Calculated properties

| compound | system | functional | remark | result |
|---|---|---|---|---|
| c-silicon | cadmium on a lattice site, charge 0, spin 1, about C3v symmetry, nucleus: Si with 3 Si at 2.31 to 2.34 Å and 1 Cd at 2.57 Å, with the most spin, mean of 3 alike | PBEsol on HSE06 geometries | the ground state is unsure | ∫(ρ↑ − ρ↓) dV over the atom's Voronoi cell 0.204 electrons |
| zinc-blende silicon carbide | interstitial hydrogen, 3C polytype, charge 0, spin 1/2, about Cs symmetry, nucleus: Si with 1 H at 1.66 Å and 3 C at 1.82 Å, with the most spin | HSE06 | this charge is never the stable one; the cell is far too small for this state | ∫(ρ↑ − ρ↓) dV over the atom's Voronoi cell 0.124 electrons; N$_s$↑ − N$_s$↓ in the atom's PAW sphere 0.006 electrons; local p-channel spin population (PAW-sphere projection) 0.058 electrons; d-projected spin magnetization within the atom's PAW sphere 0.003 electrons |